DFT results

Formula & Symmetry & System & Theory & Remark & Result \\
\hline
ordered Hf$_{0.4}$Zr$_{0.6}$O$_{2}$ & R-3m & at 7.5 GPa & DFT (PBE) & - & calculated E$_{g}$ 3.5 eV \\
ordered In$_{0.4}$Ga$_{0.4}$Al$_{0.2}$N & C222$_{1}$ & +1% uniaxial strain along [010], other dimensions held & TASK & - & calculated E$_{g}$ 1.4 eV \\
palladium diphosphide & C2/c & +1.5% biaxial strain in the (001) plane & PET-OMat-S (machine-learned potential) & - & lowest zone-center optical phonon frequency (negative if imaginary) 128.4 cm-1 \\
Co$_{7}$Mn & Pmm2 & - & DFT (PBE) & doubtful & crystal density 9.011 g/cm³; ⟨d$_{NN}$⟩ 2.456 Å; unit-cell parameter a 2.489 Å; lattice parameter b 3.996 Å; c lattice constant 8.663 Å; mean Mn-site bond distance (CN = 12) 2.482 Å \\